scalar-relativistic r2SCAN run on S + Te system (two neutral atoms in free space), Φ = V/VC, with VC the bare-nucleus Coulomb repulsion, lowest electronic state found (remark: not checked against measurements) finished: Coulomb screening factor for atoms 2.2 Å apart = -0.000703
PBEsol on rescaled r2SCAN geometries run on Rh (Fm-3m), free-standing 0.67 nm thick (110) film, 5 atomic layers, with 9.8 N atoms/nm² adsorbed in an ordered layer on the top face (remark: this method missed its lab check on elements' work functions) finished: WF (avg. of top and bottom faces) = 4.74 eV
GGA-PBEsol run on clean (0001) surface of the β polymorph of Si3N4, band of the C-H stretch of CH3 bonded to N (the highest in wavenumber of 3 such; one mode per cell) at the reacting site after the step Hf(NEtMe)4 → Hf(NEtMe)3* + NEtMe*, simulation cell of 1.5 nm² (remark: not checked against measurements; the product may have lower forms; rough, from few k-points) finished: in-plane infrared intensity Ix + Iy per cell = 73 km/mol
ωB97M-V//ωB97X-D3(BJ) run on dissociative electron attachment to gas-phase VO(OH)2 yielding V(OH)2⁻ + O (remark: not checked against measurements; unsure, as CCSD(T) disagrees; a ground state's spin is unsure; spin-contaminated) finished: 0 K thermochemical limit for the reaction = 5.46 eV
LAK on r2SCAN geometries run on a-InGaZnO4, O atom (bonded to 2 In and 1 Zn; 3.52 Å from the defect) at an O vacancy (charge +2; the missing O was bonded to 2 In, 1 Ga and 1 Zn; nearest metals Ga at 2.2 Å, Zn at 2.4 Å, In at 2.4 Å, In at 3.0 Å and Zn at 3.4 Å) (remark: such values missed their lab check; a learned potential made the glass) finished: ¹⁷O C_Q = 3.68 MHz
ωB97M-V//ωB97X-D3(BJ) run on gas-phase electron-impact dissociative ionization MoH(CO)2 + e⁻ → CO⁺ + MoH(CO) + 2e⁻ (remark: not checked against measurements) finished: 0 K thermochemical limit for the reaction = 15.73 eV
LAK ΔSCF on r2SCAN geometries run on amorphous indium gallium zinc oxide with an atomic ratio of In:Ga:Zn = 2:1:1, O atom (neighbours Zn at 1.92 Å (which has 3 O), In at 2.10 Å (5 O), In at 2.12 Å (6 O); 2.68 Å from the defect) at interstitial H (charge -1; as H on metal; nearest metals Zn at 1.7 Å, Zn at 1.7 Å, In at 2.5 Å, Ga at 3.0 Å and Zn at 3.2 Å) (remark: not checked against measurements; a learned potential made the glass; usually not the lowest form at this charge; without the cell's charged background, about 0.2 eV higher per unit of positive charge) finished: O 1s core-level binding energy shift relative to the O average in the defect-free film = -0.68 eV
r2SCAN + T-matrix and Boltzmann transport run on gallium(III) antimonide (GaSb), hydrogen incorporated on the antimony sublattice (HSb), BTE-RTA, T = 300 K, n_def = 1 × 10^20 cm^-3, charge q = -2, H relaxed into a vacancy–H_i-like complex, phonon–electron scattering omitted (remark: this method missed its lab check on dopants that give free carriers; the defect's scattering is probably a little low; rough, as an atom is too loosely held to be harmonic) finished: ν at 50% cumulative κL = 0.76 THz, mean free path below which phonons carry 50% of the heat = 230 nm
a collision-limit estimate on PBE0-D3(BJ) run on gas-phase reaction Sn(NH2)2 → Sn(NH2) + NH2 (remark: not checked against measurements) finished: log10 of the upper limit to the high-pressure-limit rate constant (s⁻¹) at 200 °C = -16.4, log10 of the upper limit to the high-pressure-limit rate constant (s⁻¹) at 300 °C = -10.6, log10 of the upper limit to the high-pressure-limit rate constant (s⁻¹) at 400 °C = -6.5
r2SCAN on r2SCAN+rVV10 geometries run on Si4O5N2 (amorphous), one CO molecule, at the migration bottleneck of one glass model, inside a ring with 7 Si, 3 N and 4 O members, centred 2.12 Å from the nearest atom before gas insertion, tightest contact 2.42 Å from guest C to host O (remark: not checked against measurements; a learned potential made the glass; for the intact gas, which may also react with the glass) finished: overall permeation barrier along the optimal minimum-energy path (MEP) through the glass, referenced to the isolated gas species = 2.31 eV, bottleneck energy of the easiest diffusion path through the glass, relative to the most stable site = 2.19 eV
r2SCAN-D4//PBE0-D3(BJ) run on gas-phase reaction SiI3N(CH3)2 → CH3NCH2 + SiHI3 (remark: the same calculation in ωB97M-V missed its lab check on main-group barriers) finished: activation enthalpy at 298 K (one step) = 276.3 kJ/mol
RPBE on rescaled r2SCAN geometries run on cobalt disilicide (CoSi2) (#225), unsupported 0.61-nm-thick nanosheet with (111) faces, made, atomic layers: 6, termination: Si on Co (both surfaces), as-cut outer layer spacing: 0.77 Å, adsorbate: O (ordered, top surface), coverage: 8.2 atoms/nm², temperature: 300 K, current direction: [10-1] (remark: not checked against measurements) finished: ballistic Landauer conductance per width = 5.91 G₀/nm, Sharvin conductance per unit area = 0.736 ×10¹⁵ S/m², Sharvin conductance per unit area relative to the bulk value = 0.940, CRTA conductivity divided by the bulk value at identical τ = 0.524, G_bal/G_bal,clean along the same crystal direction = 0.714
r2SCAN+rVV10 run on amorphous silicon nitride with 20 at.% incorporated H (SiN:H, simulated as Si44N62H26), one CH4 molecule, most stable location in one simulation box, center-to-nearest-atom distance in undisturbed glass: 3.08 Å, shortest H···H contact: 2.53 Å (remark: not checked against measurements; the glass is a bond-switching model) finished: E_sol (vs. free gas, < 0 if bound) = -0.40 eV, zero-point energy correction to the solution energy = 0.03 eV
scalar-relativistic r2SCAN run on Si + Ba system (two neutral atoms in free space), projectile: Si, target: Ba at rest, energy: lab frame, scattering: classical, potential: repulsive part, state: lowest found (remark: not checked against measurements) finished: Sn at 120 eV = 158 eV Å², Sn at 361 eV = 269 eV Å², Sn at 1205 eV = 438 eV Å², Sn at 3614 eV = 621 eV Å²
LAK on r2SCAN geometries run on bulk InAs (F-43m) in which Zn substitutes for 6.25% of the In (N_Zn = 1.1×10²¹ cm⁻³), periodic impurity array (q = 0), undoped r2SCAN+rVV10 latt. params., w/o SOC (remark: not checked against measurements) finished: energy difference between the valence band edge and the Fermi level (Ev − EF) = 0.263 eV, Fermi level position below the conduction band minimum = 0.847 eV
ωB97X-D3(BJ) run on gaseous MoHCl2, name: dichlorohydridomolybdenum finished: Hirshfeld charge q(Mo) = 0.54 e, Hirshfeld charge q(H) = -0.12 e, Hirshfeld (stockholder) charge of each Cl atom = -0.21 e, net Hirshfeld spin population at the Mo site = 2.77, net Hirshfeld spin population at the H site = 0.01, Hirshfeld Nα − Nβ for each Cl atom = 0.11
PBEsol on r2SCAN+rVV10 geometries run on rutile TiO2 supercell (8 formula units) with 1 Si substituting for Ti, pseudomorphic (101) film on SnO2, P1 symmetry, referred to the ideal rutile axes (remark: not checked against measurements) finished: average BEC of Ti along a = 4.98 e, mean Born effective charge Z*bb of Ti = 4.93 e, mean Born effective charge Z*cc of Ti = 7.04 e, average BEC of Si along a = 4.10 e, mean Born effective charge Z*bb of Si = 4.30 e, mean Born effective charge Z*cc of Si = 5.56 e
r²SCAN run on zirconium (Zr) (#194), vacancy-mediated cobalt diffusion, replacing zirconium, with a zirconium-site vacancy as its partner finished: transition-state cobalt magnetic moment = 1.69 μ_B, relaxation volume ΔV_rel at the transition state = -19.8 Å³, shortest Co–Zr separation in the transition-state geometry = 2.74 Å
PBE0-D3(BJ)/SMD//B3LYP-D4 run on SiF3-OAs(OH)2 + HF reaction (aqueous, Si-O cleavage, As-doped oxide cluster model), associative attack at 1 molar etchant, with 3 more water molecules included explicitly (remark: this method missed its lab check) finished: Gibbs free energy barrier at 25 °C (largest rise from the reactants or any preceding minimum) = 42.0 kJ/mol, log10 of the reaction rate per bond in 1/s from the Eyring equation at 25 °C with 1 M etchant = 5.4
r2SCAN+rVV10 run on freestanding (010)-oriented monoclinic HfO2 (P21/c) thin film with a thickness of 5 cation layers, clean surface (remark: not checked against measurements; it may have no barrier to the lower form; only metastable; the k-mesh can miss a band edge) finished: ionisation potential referenced to the higher of the two faces' vacuum levels = 7.81 eV, ionisation potential referenced to the lower of the two faces' vacuum levels = 7.74 eV, electron affinity of the surface with the higher vacuum level = 4.00 eV, electron affinity χ at the face with the lower vacuum level = 3.92 eV, theoretical Eg (counting any surface states) = 3.82 eV
r2SCAN + Boltzmann transport with a constant mean free path run on vasilite (Pd16S7), geometry optimized at the r²SCAN level (remark: not checked against measurements) finished: transverse orbital magnetoresistance ratio averaged over three axes for field times mean free path of 100 T nm = 2.8 %, transverse orbital magnetoresistance ratio averaged over three axes for field times mean free path of 1000 T nm = 65 %, longitudinal orbital MR (three-axis average, field × mean free path = 100 T nm) = 1.8 %, longitudinal orbital MR (three-axis average, field × mean free path = 1000 T nm) = 29 %
B3LYP-D4/C-PCM run on second transition state in the aqueous oxidation of the Si-Sb bond of SiH2(OH)-SbH2 (a cluster model of antimony-doped silicon) by HO2⁻, 3 further explicit waters, etchant at 1 mol/L, multistep oxidation; at this point: Sb-O forms, Si-Sb breaks and O-O breaks finished: Si–Sb_LG distance (LG: leaving group) = 2.902 Å, magnitude of the imaginary vibrational frequency = 344 cm⁻¹
PBE0-D3(BJ)//ωB97X-D3(BJ) run on gas-phase dissociative ionization e⁻ + SnCl2(NHMe2) → SnCl(NHMe2) + Cl⁺ + 2 e⁻ (remark: not checked against measurements) finished: 0 K thermochemical limit for the reaction = 17.11 eV
rev-vdW-DF2 run on Al(CH3)Cl2(ads) → AlCl2(ads) + CH3(ads) on γ-TiAl(110) with Al termination finished: length of the breaking Al-C bond in the transition state = 2.72 Å, ν‡ (magnitude of the imaginary frequency, fixed slab) = 72 cm⁻¹, q_Bader(ads) at the TS = -1.46 e, zero-point vibrational energy correction to the forward reaction barrier = -0.01 eV